Simulation summary

With PBEsol on HSE06 geometries, we obtain for interstitial O (charge 0; 1.8 Å into the amorphous HfO2 from the interface; nearest its centre are O at 0.0 Å, Hf at 2.1 Å and Hf at 2.2 Å) in a stack of a-HfO<sub>2</sub>/a-SiO<sub>2</sub> stack (remark: atoms' shifts narrowly missed their lab check; one small model of the interface; includes a wider rearrangement of the stack; atoms move off their sites) an initial-state Hf 4f XPS shift produced by the defect at a single atomic site 2.1 Å from its center of 0.21 eV, a mean defect-induced chemical shift of the hafnium 4f binding energy (initial state, 2 atoms at 2.2 Å from the defect centre) of 0.07 eV, an initial-state Hf 4f XPS shift produced by the defect at a single atomic site 2.3 Å from its center of 0.08 eV, an initial-state O 1s XPS shift produced by the defect at a single atomic site 2.4 Å from its center of 0.04 eV, an initial-state O 1s XPS shift produced by the defect at a single atomic site 2.5 Å from its center of 0.18 eV and an initial-state O 1s XPS shift produced by the defect at a single atomic site 2.6 Å from its center of 0.52 eV.